crystal	method	remark	result
Fd-3m YNi2(100) on Fd-3m TiW(100) [bcc (100)]	r2SCAN+rVV10	-	work of separation 3.87 J m-2; smallest cross-interface atomic separation 2.27 Å; Φ(film) − Φ(substrate) 0.15 eV
tetragonal Ca4As2O (001)/cubic HfPdSn (100) interface	r2SCAN+rVV10	-	work of separation 1.76 J m-2; smallest cross-interface atomic separation 2.78 Å; potential step due to the interface dipole -2.05 eV
cubic TmAu (110)/orthorhombic Sr3GeO (100) interface	r2SCAN+rVV10	this method failed a lab check: work of separation	work of separation 1.08 J m-2
Pnma NiGe(001) on Pm-3m TbMg(100)	r2SCAN+rVV10	-	work of separation 3.57 J m-2; smallest cross-interface atomic separation 2.74 Å; Φ(film) − Φ(substrate) 1.50 eV
hexagonal NbN (10-11)/rhombohedral MoS2 (0001) interface	r2SCAN+rVV10	this method failed a lab check: work of separation	work of separation 1.78 J m-2
fcc Au (100)/orthorhombic PbZrO3 (001) interface	r2SCAN+rVV10	this method failed a lab check: work of separation	work of separation 1.12 J m-2
Cu (111) in contact with Y2Si2O7 (110)	r2SCAN+rVV10	this method failed a lab check: a work of adhesion's change between two substrates	work of separation 0.87 J m-2; work of adhesion (limited to the metal's work of cohesion) 0.87 J m-2; contact angle 122 deg
Ag (111) in contact with SrO (110)	r2SCAN+rVV10	this method failed a lab check: a work of adhesion's change between two substrates	work of separation 1.07 J m-2; work of adhesion (limited to the metal's work of cohesion) 1.07 J m-2; contact angle 98 deg
Immm Ti3B4(001) on I4/mcm Ta2Ni(110)	r2SCAN+rVV10	-	work of separation 3.81 J m-2; smallest cross-interface atomic separation 2.52 Å; Φ(film) − Φ(substrate) 0.03 eV
Pt (111) in contact with LaPO4 (010)	r2SCAN+rVV10	this method failed a lab check: a work of adhesion's change between two substrates	work of separation 0.69 J m-2; work of adhesion (limited to the metal's work of cohesion) 0.69 J m-2; contact angle 132 deg
hexagonal LaCu2 (0001)/trigonal Zr5Te6 (11-20) interface	r2SCAN+rVV10	-	work of separation 1.92 J m-2; smallest cross-interface atomic separation 2.57 Å; Φ(film) − Φ(substrate) 0.57 eV
fcc Ag (110)/mullite-type Bi2Al4O9 (100) interface	r2SCAN+rVV10	this method failed a lab check: work of separation	work of separation 0.85 J m-2
cubic TiCoSb (110)/c-BN (110) interface	r2SCAN+rVV10	-	work of separation 1.25 J m-2; smallest cross-interface atomic separation 1.89 Å; potential step due to the interface dipole -1.27 eV
P63/mmc Ti(0001) on R-3m YOF(0001)	r2SCAN+rVV10	this method failed a lab check: work of separation	work of separation 0.92 J m-2
zircon-type HfSiO4 (100)/orthorhombic SrH2 (001) interface	r2SCAN+rVV10	-	work of separation 0.87 J m-2; smallest cross-interface atomic separation 1.96 Å; potential step due to the interface dipole 1.47 eV
Pmn21 Cu3PSe4(010) on P63mc ZnS(10-10) [4H polytype]	r2SCAN+rVV10	-	work of separation 0.56 J m-2; smallest cross-interface atomic separation 2.26 Å; potential step due to the interface dipole -0.21 eV
rhombohedral Bi (0001)/cubic ZnS (100) interface	r2SCAN+rVV10	this method failed a lab check: work of separation	work of separation 0.41 J m-2
cubic NbRuSb (100)/defect chalcopyrite ZnIn2Te4 (100) interface	r2SCAN+rVV10	-	work of separation 1.24 J m-2; smallest cross-interface atomic separation 2.73 Å; potential step due to the interface dipole -1.16 eV
monoclinic BiO2 (100)/c-BN (110) interface	r2SCAN+rVV10	-	work of separation 0.27 J m-2; smallest cross-interface atomic separation 3.00 Å; potential step due to the interface dipole 0.00 eV
Pd(111) on B-ended TiB2(0001) (aluminium diboride structure)	r2SCAN+rVV10	this method failed its lab check	work of separation 4.51 J m-2; work of adhesion (limited to the metal's work of cohesion) 3.78 J m-2; contact angle 0 deg
I-42d CuAlTe2(001) on F-43m CdSe(100), fit 2	r2SCAN+rVV10	-	work of separation 1.75 J m-2; min. cross-interface atomic distance 2.43 Å; interface dipole barrier -0.19 eV
pyrochlore La2Zr2O7 (110)/orthorhombic GaO2H (100) interface	r2SCAN+rVV10	-	work of separation 0.71 J m-2; smallest cross-interface atomic separation 0.99 Å; potential step due to the interface dipole -0.96 eV
tetragonal Rb2HgO2 (001)/cubic Ge (100) interface	r2SCAN+rVV10	-	work of separation 0.94 J m-2; smallest cross-interface atomic separation 1.71 Å; potential step due to the interface dipole -1.76 eV
CrB-type NiB (010)/cubic CdSe (110) interface	r2SCAN+rVV10	this method failed a lab check: work of separation	work of separation 0.96 J m-2